(111) surface of aluminum, initially bare, with 3.6 bromine atoms added per square nanometer, recoil ejection of AlBr from the surface, outward momentum normal to the surface imparted to the entire AlBr moiety, attached via 6 Al–Al bonds with its Al lying 2.35 Å beneath the topmost atom, 0.83 nm² simulation cell, 0 K; RPBE on r²SCAN geometries (remark: the same calculation in r2SCAN missed its lab check on differences between elements' cohesive energies); ΔE for removal of neutral AlBr to infinity (all atoms frozen): 1.83 eV
bare Cu(111), one impact of a neutral 25 eV O atom, incident along the normal, on a line that passes 0.71 Å from Cu at the top and 1.90 Å from Cu at the top, slab at 0 K, depths below the host's highest atom, negative above it; r²SCAN molecular dynamics (remark: the total energy wasn't well conserved; one trajectory, not a mean); kinetic energy carried by the projectile 0.5 fs into the trajectory: 24.83 eV; kinetic energy carried by the projectile 4.1 fs into the trajectory: 26.07 eV; kinetic energy carried by the projectile 7.6 fs into the trajectory: 27.70 eV; kinetic energy carried by the projectile 11.3 fs into the trajectory: 16.89 eV; kinetic energy carried by the projectile 12.6 fs into the trajectory: 11.82 eV; kinetic energy carried by the projectile 16.1 fs into the trajectory: 17.77 eV
the gas-phase protolysis RuF5 + HCl → RuClF4 + HF; PW6B95-D3(BJ)//ωB97X-D3(BJ) (remark: the same calculation in ωB97M-V missed its lab check on activation energies); Δ‡H at 298 K (quartet path, vs. separated reactants): -53.0 kJ/mol
amorphous In-Zn-O with In:Zn = 5:1, O atom (of a hydroxyl; neighbours In at 2.12 Å (which has 6 O), In at 2.24 Å (4 O), In at 2.50 Å (6 O); H at 1.003 Å; 1.0 Å from the defect) at interstitial H (charge -1; as a hydroxyl; nearest metals Zn at 2.4 Å, In at 2.6 Å, In at 2.9 Å, In at 3.0 Å and In at 3.0 Å); r2SCAN (remark: not checked against measurements; a learned potential made the glass; the structure isn't a minimum in HSE06; it may ionize in a larger cell; metals trap two of the electrons, and in HSE06 such forms are almost never as stable as charge +1; includes a lasting rearrangement of the glass; without the cell's charged background, about 0.2 eV higher per unit of positive charge; with the core hole its sign may differ); initial-state ΔBE(O 1s) vs. the O mean in the defect-free film: 0.38 eV; defect-induced initial-state shift in the O 1s binding energy of the same atom: 0.61 eV
amorphous In-Zn-O with In:Zn = 1:1, H on metal at an O vacancy holding two H (charge 0); HSE06 on r²SCAN geometries (remark: such values missed their lab check, which had only other elements; a learned potential made the glass; some sites aren't minima in HSE06; some sites include a lasting rearrangement of the glass); ⟨abs(C_Q)⟩ of ²H over 3 sites bonded to 1 In and 1 Zn: 0.068 MHz
the aqueous cleavage of the Ge-O bond of Ge(OH)3-OGe(OH)3 (a cluster model of GeO2) by water, 6 further explicit waters, in pure water, associative path; ωB97M-V/SMD//B3LYP-D4 (remark: this method missed its lab check; the change with temperature is unreliable); Gibbs free energy of activation ΔG‡ at 80 °C for the greatest climb from the reactants or any previously reached minimum: 53.9 kJ/mol; log₁₀(k_TST/s⁻¹) per bond (pure H₂O, 80 °C): 4.9; Gibbs free energy of activation ΔG‡ at 160 °C for the greatest climb from the reactants or any previously reached minimum: 73.6 kJ/mol; log₁₀(k_TST/s⁻¹) per bond (pure H₂O, 160 °C): 4.1
V_O in a-In-Mg-O (In:Mg = 5:1), per-site values, averaged; HISS (remark: a learned potential made the glass; not checked against measurements; leaves out sites that trap nothing, so probably too deep for the whole film; some of its traps are shallow in r2SCAN, and may ionise in a larger cell); (2+/0) charge transition level below the CBM: -0.32 eV; trap depth below E_C of the (+2/0) level, after any downhill migration hop in each charge state: -0.49 eV; +2/0 thermodynamic charge-state transition level below the conduction band minimum, one site for both charges: -0.04 eV
HfO2/SiO2 on Si(110), Si dangling bond (backed by three Si, a centre of the Pb family) with added F near the interface, 0.9 Å into the Si from interface 1, the upper (110) face of Si against SiO2; HSE06 (remark: one site in one model; the site was built around H, so may be tight; a lower structure may be missing; not checked against measurements); fluorine binding energy (positive when bound, relative to the free atom) for a charge-conserving reaction at q = 0: 4.91 eV; binding energy referenced to a single F atom in vacuum (p-type limit with E_F at the Si VBM, positive for exothermic binding): 4.59 eV; binding energy referenced to a single F atom in vacuum (Fermi level midway between the Si VBM and CBM, positive for exothermic binding): 4.91 eV; energy required to remove F as a free atom with E_F at the bottom of the Si conduction band: 4.91 eV
Si, Te(Si)–Au(Si), lowest formation energy configuration for each q; r2SCAN; V_rel (q = 0): 16.5 Å^3; biaxial strain coefficient of the defect formation energy ((001) plane, tensile positive), lowest value over all orientations, charge state 0: -166 meV/%; maximum dE_f/dε over defect orientations for biaxial tensile strain in the (001) plane, charge state 0: -106 meV/%; dE_f/dε for uniaxial stress ∥ [110] (ε > 0 in tension, q = 0, min. over orientations): -103 meV/%; highest slope of formation energy vs. tensile strain among defect orientations, uniaxial stress along [110], charge 0: -25 meV/%
amorphous In-Zn-O with In:Zn = 1:2, Zn atom (bonded to 3 O; to 4 O without the defect; 2.49 Å from the defect) at an O vacancy holding one H (charge +1; as H on metal; the missing O was bonded to 5 Zn; nearest metals Zn at 1.9 Å, Zn at 2.0 Å, Zn at 2.1 Å, Zn at 2.4 Å and Zn at 2.5 Å); r2SCAN (remark: not checked against measurements; a learned potential made the glass; without the cell's charged background, about 0.2 eV higher per unit of positive charge; with the core hole its sign may differ); initial-state ΔBE(Zn 1s) vs. the Zn mean in the defect-free film: 0.71 eV; defect-induced initial-state shift in the Zn 1s binding energy of the same atom: 0.59 eV
bare (111)-oriented silver surface, Ti atom (in Cl3Ti; bonded to 3 Cl, and to 3 Ag of the surface) of the adsorbed product of the step TiCl4 → TiCl3* + Cl*, at a coverage of 0.87/nm²; r²SCAN+rVV10 (remark: the product may have lower forms); shortest Ti–Cl bond: 2.19 Å; maximum Ti–Cl bond length: 2.22 Å; shortest adsorbate–surface Ti–Ag distance: 2.70 Å; max. Ti-Ag bond length (adsorbate-substrate): 3.27 Å; vertical distance above the highest heavy atom of the adsorbate-free surface: 2.4 Å
alpha-GeTe (space group R3m, #160), Pt(i) center, chemical potentials referenced to the elemental phases; r²SCAN+rVV10 with HSE06 band edges (remark: a lower state may be missing; not checked against measurements); defect formation energy E^f for a mid-gap Fermi level: 0.59 eV
interstitially incorporated W in amorphous Ta3N5, charge state q = +3, electron chemical potential at midgap, average over the cells' most stable sites; PBEsol on r²SCAN geometries (remark: not checked against measurements; a learned potential made the glass; charge or spin leaves the guest in some cells; the glass settled further in some cells; an electronic state is unsure); solution energy with respect to elemental bulk W: -3.07 eV; E_sol (ref. free W atom): -12.21 eV
SiC(CH3)(NCH3)2* → Me-amd* + Si* on the Ni(111) surface, Me-amd: N,N'-dimethylacetamidinate; rev-vdW-DF2 (remark: this method missed its lab check; the saddle has no imaginary mode on a rigid slab); E_a from the adsorbed reactant: 0.08 eV
the reactant complex of the gas-phase protolysis SiH(N(CH3)2)3 + HCl → SiCl(N(CH3)2)3 + H2, singlet; ωB97M-V//ωB97X-D3(BJ) (remark: not checked against measurements); H_rel (298 K, separated reactants as zero): -34.5 kJ/mol
AlN in the flat-layer P6_3/mmc-type hexagonal structure (planarity imposed), with Ca on 8.33% and Ti on 8.33% of cation sites, on a wurtzite-phase (0001) template at +3% epitaxial strain, single quasirandom Al40Ca4Ti4N48 supercell; HSE06 on r²SCAN+rVV10 geometries (remark: this method missed its lab check); calculated energy gap (counting any defect levels): 2.19 eV
F diffusion within the Σ5 symmetric tilt grain boundary with (310) boundary plane and [001] tilt axis in fcc Rh; r2SCAN (remark: this method missed its lab check); migration energy of the F–vacancy pair on Rh sites along [001]: 0.98 eV; migration energy of the F–vacancy pair on Rh sites along [1-30]: 1.12 eV; fluorine interstitial migration energy in the [001] direction: 1.52 eV; fluorine interstitial migration energy in the [1-30] direction: 1.02 eV
tetragonal BaTiO3 (space group P4mm, #99), Pb(Ti) center; DD-RSH-CAM (remark: the perfect host is probably unstable at 0 K; this charge state isn't settled); distance between Pb and its nearest neighbor O in the +1 charge state: 2.10 Å; Pb dopant offset from the lattice site at q = +1: 0.11 Å; distance between Pb and its nearest neighbor O in the 0 charge state: 2.11 Å; Pb dopant offset from the lattice site at q = 0: 0.11 Å; distance between Pb and its nearest neighbor O in the -2 charge state: 2.30 Å; Pb dopant offset from the lattice site at q = -2: 0.05 Å
bare (0001) surface of α-Al2O3, band of the antisymmetric Al-O stretch of O bonded to three Al and Mo (2 modes per cell) at the reacting site after the step MoCl5 → MoCl4* + Cl*, supercell cross-section 1.4 nm²; r²SCAN+rVV10 (remark: not checked against measurements; the product may have lower forms; less sure, as it couples to atoms that were held); infrared intensity per cell for polarization perpendicular to the surface: 38 km/mol
SiH3SiH2SiH2 adsorbed on a silicon-terminated CoSi2(111) slab precovered with 5.4 cobalt atoms per nm², cell cross-section 1.12 nm^2; optB88-vdW//rev-vdW-DF2 (remark: the same calculation in rev-vdW-DF2 missed its lab check on clean surfaces; an adsorbate has partly split); E_f (vs. SiH4(g), H2(g)): -3.55 eV
interstitially incorporated Al in amorphous Hf2Si2O5N2, charge state q = +1, electron chemical potential at midgap, average over the cells' most stable sites; PBEsol on r²SCAN geometries (remark: not checked against measurements; a learned potential made the glass; charge or spin leaves the guest in some cells); solution energy with respect to elemental bulk Al: -1.08 eV; E_sol (ref. free Al atom): -4.89 eV
W-atom interstitial in amorphous SiCN:H film material with hydrogen concentration of 21 at.%, defect charge +3, energetically preferred site of each cell, arithmetic mean over cells; r2SCAN (remark: the glass is a bond-switching model; the guest binds to a flaw of the glass in some cells); W Bader charge: 1.75 e; M_tot: 1 μ_B
Re_6/h-BN monolayer, lowest-energy geometry found, no chemical reaction with the support; rev-vdW-DF2 (remark: the same calculation in r2SCAN+rVV10 missed its lab check; the program warned about an electronic state; a cluster changed between flat and heaped in this method; the flat form isn't level); adatom detachment energy (one atom, final state an isolated adatom): 7.17 eV
amorphous In-Ga-O with In:Ga = 1:5, Ga atom (bonded to 5 O; 3.76 Å from the defect) at interstitial H (charge -1; as H on metal; nearest metals Ga at 1.7 Å, Ga at 1.8 Å, Ga at 2.7 Å, Ga at 3.2 Å and Ga at 3.2 Å); LAK on r²SCAN geometries (remark: such values missed their lab check; a learned potential made the glass; usually not the lowest form at this charge); ⁷¹Ga quadrupolar coupling constant C_Q: 10.6 MHz